r2SCAN+rVV10 gives Tl2CdBr8 [C2/m] a density-of-states mass of conduction electrons of 0.42 mₑ, a N$_c$ at room temperature of 6.7e+18 cm^-3, a spacing of the two lowest CBs of 0.40 eV, a hole effective mass m$_p$* of 1.8 mₑ, a hole DOS mass m$_{dh}$ of 4.3 mₑ and a valence-band effective DOS at room temperature of 2.3e+20 cm^-3.
r2SCAN+rVV10 predicts that CsCuSeBr6 [C2] has a density-of-states mass of conduction electrons of 8.4 mₑ, a N$_c$ at room temperature of 6.1e+20 cm^-3, a spacing of the two lowest CBs of 0.11 eV, a hole effective mass m$_p$* of 16 mₑ, a hole DOS mass m$_{dh}$ of 11 mₑ and a valence-band effective DOS at room temperature of 9.2e+20 cm^-3.